| crystal | space group | theory | result |
|---|---|---|---|
| Zn3Nb3N | Fd-3m | DFT-r2SCAN | absolute value of eQV_zz/h at the nitrogen nucleus 0.055 MHz; highest NQR transition frequency for N 0.041 MHz |
| RuLaGe2 | Pnma | DFT-r2SCAN | absolute value of eQV_zz/h at the ruthenium nucleus 48.6 MHz; highest NQR transition frequency for Ru 14.5 MHz |
| PtCs2Cl4F2 | I4/mmm | r²SCAN+rVV10 | absolute value of eQV_zz/h at the chlorine nucleus 51.8 MHz; highest NQR transition frequency for Cl 25.9 MHz; main component Vzz of the EFG tensor at F 22.1 ×10²¹ V/m²; F quadrupolar asymmetry parameter ηQ 0.00 |
| Pd6RuTa2 | C2/m | DFT-r2SCAN | absolute value of eQV_zz/h at the ruthenium nucleus 87.9 MHz; highest NQR transition frequency for Ru 26.2 MHz |
| LaRu2AlC | Cmcm | DFT-r2SCAN | absolute value of eQV_zz/h at the ruthenium nucleus 34.4 MHz; highest NQR transition frequency for Ru 9.35 MHz; main component Vzz of the EFG tensor at Al 1.96 ×10²¹ V/m²; Al quadrupolar asymmetry parameter ηQ 0.05; absolute value of eQV_zz/h at the aluminum nucleus 6.94 MHz; highest NQR transition frequency for Al 2.08 MHz |
| Pu2CoZnO8 | Cmmm | r²SCAN+U | absolute value of eQV_zz/h at the cobalt nucleus 93.7 MHz; highest NQR transition frequency for Co 19.7 MHz |
| GaSr2SbO6 | P2_1/c | DFT-r2SCAN | absolute value of eQV_zz/h at the gallium nucleus 1.83 MHz; highest NQR transition frequency for Ga 1.02 MHz; main component Vzz of the EFG tensor at Sb 0.39 ×10²¹ V/m²; Sb quadrupolar asymmetry parameter ηQ 0.51; absolute value of eQV_zz/h at the antimony nucleus 5.08 MHz; highest NQR transition frequency for Sb 1.46 MHz |
| Th2MgRuTl | P21/m | DFT-r2SCAN | absolute value of eQV_zz/h at the ruthenium nucleus 202 MHz; highest NQR transition frequency for Ru 59.4 MHz; main component Vzz of the EFG tensor at Tl 24.6 ×10²¹ V/m²; Tl quadrupolar asymmetry parameter ηQ 0.33 |
| GaLaGe2 | P-3m1 | DFT-r2SCAN | absolute value of eQV_zz/h at the gallium nucleus 6.96 MHz; highest NQR transition frequency for Ga 3.48 MHz |
| RbAg2AsS4 | I222 | r²SCAN+rVV10 | absolute value of eQV_zz/h at the sulfur nucleus 34.5 MHz; highest NQR transition frequency for S 18.1 MHz |
| MgC2O4·2H2O | Fddd | r²SCAN+rVV10 | absolute value of eQV_zz/h at the hydrogen nucleus 0.242 MHz; highest NQR transition frequency for H 0.189 MHz; main component Vzz of the EFG tensor at C 3.66 ×10²¹ V/m²; C quadrupolar asymmetry parameter ηQ 0.26 |
| VZrCa2O6 | P2_1/c | r²SCAN+U | absolute value of eQV_zz/h at the zirconium nucleus 26.8 MHz; highest NQR transition frequency for Zr 7.96 MHz; main component Vzz of the EFG tensor at V 7.55 ×10²¹ V/m²; V quadrupolar asymmetry parameter ηQ 0.10; absolute value of eQV_zz/h at the vanadium nucleus 9.50 MHz; highest NQR transition frequency for V 2.03 MHz |
| U2SbN2 | I4/mmm | DFT-r2SCAN | absolute value of eQV_zz/h at the nitrogen nucleus 0.159 MHz; highest NQR transition frequency for N 0.158 MHz |
| CaMnSb2 | P4/nmm | r²SCAN+rVV10 | absolute value of eQV_zz/h at the manganese nucleus 10.5 MHz; highest NQR transition frequency for Mn 3.14 MHz |
| ZrCuCsTeSe2 | Cmcm | r²SCAN+rVV10 | absolute value of eQV_zz/h at the copper nucleus 3.43 MHz; highest NQR transition frequency for Cu 1.71 MHz; main component Vzz of the EFG tensor at Zr 3.08 ×10²¹ V/m²; Zr quadrupolar asymmetry parameter ηQ 0.12; absolute value of eQV_zz/h at the zirconium nucleus 13.1 MHz; highest NQR transition frequency for Zr 3.92 MHz |
| Sc2NiSi2 | P4/mbm | DFT-r2SCAN | absolute value of eQV_zz/h at the nickel nucleus 25.4 MHz; highest NQR transition frequency for Ni 12.7 MHz; main component Vzz of the EFG tensor at Si -3.19 ×10²¹ V/m²; Si quadrupolar asymmetry parameter ηQ 0.55 |
| Cu6GeNbS8 | P6_3mc | DFT-r2SCAN | absolute value of eQV_zz/h at the niobium nucleus 3.48 MHz; highest NQR transition frequency for Nb 0.580 MHz |
| Sc2RuInC | P4/mmm | DFT-r2SCAN | absolute value of eQV_zz/h at the ruthenium nucleus 204 MHz; highest NQR transition frequency for Ru 61.1 MHz; main component Vzz of the EFG tensor at In -9.07 ×10²¹ V/m²; In quadrupolar asymmetry parameter ηQ 0.00; absolute value of eQV_zz/h at the indium nucleus 169 MHz; highest NQR transition frequency for In 28.2 MHz |
| Sc2NiAu | P4/mmm | DFT-r2SCAN | absolute value of eQV_zz/h at the nickel nucleus 2.42 MHz; highest NQR transition frequency for Ni 1.21 MHz |
| ordered NaIn0.75Ga0.25S2 | R-3m | DFT-r2SCAN | absolute value of eQV_zz/h at the gallium nucleus 1.88 MHz; highest NQR transition frequency for Ga 0.940 MHz |
| Ir3InAl2 | P4/mmm | DFT-r2SCAN | absolute value of eQV_zz/h at the aluminum nucleus 0.417 MHz; highest NQR transition frequency for Al 0.125 MHz |
| YFeCoB2 | I-4m2 | DFT-r2SCAN | absolute value of eQV_zz/h at the cobalt nucleus 39.8 MHz; highest NQR transition frequency for Co 8.52 MHz; main component Vzz of the EFG tensor at B 1.28 ×10²¹ V/m²; B quadrupolar asymmetry parameter ηQ 0.21; absolute value of eQV_zz/h at the boron nucleus 1.25 MHz; highest NQR transition frequency for B 0.631 MHz |
| RbHC4O4Cl6 | C2/c | r²SCAN+rVV10 | absolute value of eQV_zz/h at the hydrogen nucleus 0.023 MHz; highest NQR transition frequency for H 0.022 MHz |
| K4La3ScS8 | R-3m | r²SCAN+rVV10 | absolute value of eQV_zz/h at the scandium nucleus 2.31 MHz; highest NQR transition frequency for Sc 0.495 MHz |
| Nb4TaC4 | I4/m | DFT-r2SCAN | absolute value of eQV_zz/h at the niobium nucleus 27.7 MHz; highest NQR transition frequency for Nb 4.47 MHz; main component Vzz of the EFG tensor at C 0.56 ×10²¹ V/m²; C quadrupolar asymmetry parameter ηQ 0.66 |
| Rh3TiSc2 | Cmmm | DFT-r2SCAN | absolute value of eQV_zz/h at the titanium nucleus 5.26 MHz; highest NQR transition frequency for Ti 1.13 MHz |
| MnScSi | P4/nmm | DFT-r2SCAN | absolute value of eQV_zz/h at the manganese nucleus 8.40 MHz; highest NQR transition frequency for Mn 2.52 MHz; main component Vzz of the EFG tensor at Si 0.02 ×10²¹ V/m² |
| La2Pd4Sn3Ge | P-4m2 | DFT-r2SCAN | absolute value of eQV_zz/h at the germanium nucleus 41.1 MHz; highest NQR transition frequency for Ge 6.85 MHz |
| C8H8Cl2N4Zn | Ccce | r²SCAN+rVV10 | absolute value of eQV_zz/h at the nitrogen nucleus 4.04 MHz; highest NQR transition frequency for N 3.51 MHz; main component Vzz of the EFG tensor at Cl 7.12 ×10²¹ V/m²; Cl quadrupolar asymmetry parameter ηQ 0.06; absolute value of eQV_zz/h at the chlorine nucleus 14.1 MHz; highest NQR transition frequency for Cl 7.04 MHz |
| VNiRb2S4 | Fddd | r²SCAN+rVV10 | absolute value of eQV_zz/h at the nickel nucleus 54.7 MHz; highest NQR transition frequency for Ni 27.6 MHz; main component Vzz of the EFG tensor at V -3.13 ×10²¹ V/m²; V quadrupolar asymmetry parameter ηQ 0.68; absolute value of eQV_zz/h at the vanadium nucleus 3.94 MHz; highest NQR transition frequency for V 0.802 MHz |
| Ba3Ir4Ge4 | I-43m | DFT-r2SCAN | absolute value of eQV_zz/h at the germanium nucleus 41.1 MHz; highest NQR transition frequency for Ge 6.85 MHz |
| VCuRb2I6 | C2 | r²SCAN+U+rVV10 | absolute value of eQV_zz/h at the copper nucleus 7.91 MHz; highest NQR transition frequency for Cu 4.29 MHz; main component Vzz of the EFG tensor at V -6.21 ×10²¹ V/m²; V quadrupolar asymmetry parameter ηQ 0.24; absolute value of eQV_zz/h at the vanadium nucleus 7.81 MHz; highest NQR transition frequency for V 1.66 MHz |